Simulation summary

Crystal; Symmetry; Case; Functional; Formation enthalpy [eV]
AlCu6Co; #123; neutral Al vacancy defect, 32-atom simulation cell, with respect to the elemental phases; DFT-PBEsol; 2.01